When MgO is calculated with WC, the theoretical band gap is 4.68 eV. As measured, MgO (Fm-3m) has a band gap of 7.8 eV (magnesia).
When ScCu2InO4 (P-3m1, trigonal) is calculated with GGA-PBE, the theoretical band gap is 0.63 eV.
When ordered Na0.5Li0.5TaO2 (P-3m1, trigonal) ((0001) biaxial strain, ε = +0.8%) is calculated with HSE06@PBE, the theoretical band gap is 2.21 eV.
When ScB3N4 (Pmm2, orthorhombic) is calculated with r²SCAN (remark: doubtful: the gap is so narrow that the bands may be crossed or inverted), the theoretical band gap is 0.14 eV.